Y₂CuGe₆ (Amm2), -1% axial strain in the [010] direction; PET-OMat-S (machine-learned potential); strain energy per atom 0.657 meV per atom; σ (uniaxial, tension positive) -1.035 GPa
NbMoCr₃C₂ (Cm), -1% axial strain in the [001] direction; PBEsol; strain energy per atom 0.563 meV per atom; σ (uniaxial, tension positive) -1.637 GPa
vacancy-ordered double perovskite rubidium hexachloroplatinate(IV), -0.5% (001) biaxial strain; CHGNet 0.3.0 (machine-learned potential); strain energy per atom 0.065 meV per atom; mean in-plane stress σ_∥ (positive = tensile) -0.071 GPa
tetraphosphorus nonasulfide (P2₁/c), +2% axial strain in the [100] direction; rVV10; strain energy per atom 0.319 meV per atom; σ (uniaxial, tension positive) 0.203 GPa
BaSr₃O₃ (Imm2), +1% (001) biaxial strain; MACE-MPA-0 (machine-learned potential); strain energy per atom 0.586 meV per atom; mean in-plane stress σ_∥ (positive = tensile) 0.316 GPa
Ti₂Cu₃ (Cmcm), strained +4.5% in shear between [001] and [100]; EAM (force field) (remark: doubtful: it relaxed to a cell whose proportions differ from the given one's by over 8%); strain energy per atom 7.111 meV per atom; shear stress component 3.487 GPa
SnInO₄ (I4̄m2), -1.2% (110) biaxial strain; PET-OMat-S (machine-learned potential); strain energy per atom 1.353 meV per atom; mean in-plane stress σ_∥ (positive = tensile) -1.138 GPa
ordered Hf₀.₇₅Zr₀.₂₅O₂ (P4̄m2), -3% (110) biaxial strain; PBEsol; strain energy per atom 31.48 meV per atom; mean in-plane stress σ_∥ (positive = tensile) -16.23 GPa
Hf₄ZrN₄ (I4/m), -1.5% (001) biaxial strain; r2SCAN; strain energy per atom 6.946 meV per atom; mean in-plane stress σ_∥ (positive = tensile) -5.506 GPa
Ga₆AlBN₄As₄ (P1), +1.5% (001) biaxial strain; vdW-DF2 (remark: doubtful: the cells may differ in a second way, such as a distortion that only some of them made, so their differences needn't come from the stated change); strain energy per atom 5.609 meV per atom; mean in-plane stress σ_∥ (positive = tensile) 1.704 GPa
ordered Hf₀.₂₅Ti₀.₇₅Si (Pmmm), uniaxially strained by -3% along [100], zero transverse strain; PBEsol; strain energy per atom 10.03 meV per atom; σ (uniaxial, tension positive) -7.056 GPa
In6P3AsSb2 (P3m1), +2% uniaxial strain along [0001], other dimensions held; PBEsol; strain energy per atom 3.597 meV per atom; σ (uniaxial, tension positive) 1.996 GPa
RhSn2 (I4/mcm), +2% biaxial strain in the (001) plane; PBEsol (remark: doubtful); strain energy per atom 10.27 meV per atom
87R-SiC (R3m), +2.4% biaxial strain in the (0001) plane, other dimensions held; r2SCAN; strain energy per atom 22.20 meV per atom; mean in-plane stress σ_∥ (positive = tensile) 13.61 GPa
Hf₅Cd₄Al (P4/mmm), under biaxial strain of +1.5% in the (001) plane, other dimensions fixed; PET-MAD-S 1.6 (machine-learned potential); strain energy per atom 6.264 meV per atom; mean in-plane stress σ_∥ (positive = tensile) 3.223 GPa
YRu3Si2 (P6/mmm), -1% biaxial strain in the (10-10) plane; PBEsol; strain energy per atom 3.155 meV per atom; mean in-plane stress σ_∥ (positive = tensile) -3.380 GPa
V₇Rh (I4/mmm), -1% (001) biaxial strain; rMS-RPBEl; strain energy per atom 2.699 meV per atom; mean in-plane stress σ_∥ (positive = tensile) -3.838 GPa
Cu2B2S3Se (Pc), -3% uniaxial strain along [100]; PET-MAD-S 1.6 (machine-learned potential); strain energy per atom 6.658 meV per atom; σ (uniaxial, tension positive) -4.667 GPa
Pt₅Pd₂Zn (I4/mmm), +1.2% (100) biaxial strain; PET-OMAD-S (machine-learned potential); strain energy per atom 2.432 meV per atom; mean in-plane stress σ_∥ (positive = tensile) 2.147 GPa
ordered Mg₀.₅Cd₀.₅Sn₂O₃ (Pm), under biaxial strain of +2% in the (001) plane, other dimensions fixed; rev-vdW-DF2; strain energy per atom 2.868 meV per atom; mean in-plane stress σ_∥ (positive = tensile) 1.436 GPa
anatase titania (I4₁/amd), strained +2.25% in shear between [001] and [110]; PBEsol; strain energy per atom 0.829 meV per atom; shear stress component 1.032 GPa
IrSi (P21/c), -2.4% biaxial strain in the (001) plane; PET-OMat-S (machine-learned potential); strain energy per atom 15.94 meV per atom; mean in-plane stress σ_∥ (positive = tensile) -7.728 GPa
K2NiF4-type calcium orthogermanate, +1.5% (100) biaxial strain; rigid-ion Morse (force field); strain energy per atom 4.638 meV per atom; mean in-plane stress σ_∥ (positive = tensile) 4.118 GPa
γ-TaNO, under biaxial strain of +1.6% in the (100) plane, other dimensions fixed; PBEsol; strain energy per atom 10.96 meV per atom; mean in-plane stress σ_∥ (positive = tensile) 8.223 GPa
Ti4N5 (I4/m), +5.4% shear strain between [110] and [001]; PET-OMat-S (machine-learned potential); strain energy per atom 15.63 meV per atom; shear stress component 8.669 GPa
ordered Hg₀.₅Cd₀.₅Se₀.₅Te₀.₅ (P3m1), uniaxially strained by +2.4% along [11̄00], zero transverse strain; Stillinger-Weber (force field); strain energy per atom 4.072 meV per atom; σ (uniaxial, tension positive) 1.747 GPa
Pt₁₀CdIn (Cmmm), +0.8% (001) biaxial strain; PET-MAD-S 1.6 (machine-learned potential); strain energy per atom 1.040 meV per atom; mean in-plane stress σ_∥ (positive = tensile) 1.299 GPa
CuAg₃Mo₂Te₈ (F222), +2% (010) biaxial strain; r2SCAN+rVV10; strain energy per atom 4.610 meV per atom; mean in-plane stress σ_∥ (positive = tensile) 1.195 GPa
FeCoNi₂ (I4/mmm), under biaxial strain of +2.4% in the (001) plane, other dimensions fixed; EAM (force field); strain energy per atom 12.70 meV per atom; mean in-plane stress σ_∥ (positive = tensile) 7.088 GPa
Sr₂MnO₃ (C2/c), under biaxial strain of +2% in the (001) plane, other dimensions fixed; PET-OMat-S (machine-learned potential) (remark: not the ground state); strain energy per atom 6.524 meV per atom; mean in-plane stress σ_∥ (positive = tensile) 3.040 GPa
CaCu3PdZn2 (Fmm2), -0.8% biaxial strain in the (001) plane; SevenNet-0 (machine-learned potential); strain energy per atom 0.846 meV per atom; mean in-plane stress σ_∥ (positive = tensile) -1.107 GPa
PtCu3 (P4/nmm), +2.4% biaxial strain in the (001) plane; r2SCAN (remark: doubtful); strain energy per atom 3.443 meV per atom